Computed values

Within rev-vdW-DF2, the Si-terminated TaSi2(10-12) surface with one Si atom at 4.2 Å depth replaced by Pt is found to have a height of Pt relative to the top atomic plane of the clean surface of -4.02 Å, a Pt displacement from the ideal lattice site of 0.13 Å, a minimum Pt–Si interatomic distance of 2.50 Å, a minimum Pt–Ta interatomic distance of 2.70 Å, a net charge on platinum (Bader partitioning) of -1.29 e and a largest atomic displacement in the host lattice of 0.25 Å.